First-principles data

Q: What does r²SCAN give for orthorhombic GaAm2SbO7 in Imma?
A: The electron effective mass is 3.80 m_e.

Q: What does r²SCAN give for orthorhombic BaSrGe3 in Cmcm?
A: The volume per atom is 28.7 Å³ per atom.

Task: estimate the r2SCAN+rVV10 result for C13H7F6N5 in C2/c.
Answer: Bader volume averaged over C sites 8.5 Å3, Bader volume averaged over H sites 5.7 Å3, Bader volume averaged over N sites 13.1 Å3 and Bader volume averaged over F sites 15.3 Å3

Task: estimate the r²SCAN result for monoclinic KAc2NpO6(O2) in P2/m.
Answer: electron effective mass along [100] 1.9 m_e

Task: estimate the r²SCAN result for monoclinic SrNiGe in C2/m.
Answer: C46 10.0 GPa

Task: estimate the r²SCAN result for orthorhombic NiCu in Cmmm.
Answer: occupation n_3d per Ni atom 8.9, barycentre of the filled part of the Ni 3d band referenced to the Fermi energy -1.66 eV, occupation n_3d per Cu atom 9.8 and barycentre of the filled part of the Cu 3d band referenced to the Fermi energy -2.88 eV

Q: What does r²SCAN give for trigonal LaAlIrO6 in P-31c?
A: The shear modulus G is 57.3 GPa, the Young's modulus (Y) is 153 GPa, the Poisson ratio (ν) is 0.33, the crystallographic density Dx is 6.53 g/cm^3, the bulk modulus of elasticity is 149 GPa and the universal anisotropy factor AU is 0.91.

Task: estimate the r2SCAN+rVV10 result for monoclinic C8H10N2 in P21/c.
Answer: occupation n_2p per C atom 2.9, mean energy of the filled carbon 2p states measured from the valence band edge -3.35 eV, occupation n_1s per H atom 0.7, mean energy of the filled hydrogen 1s states measured from the valence band edge -3.58 eV, occupation n_2p per N atom 3.5 and mean energy of the filled nitrogen 2p states measured from the valence band edge -1.66 eV